[PET-MAD-S 1.6 (machine-learned potential)] ZrP2S6 (Fdd2): volume per atom = 28.0 Å³ per atom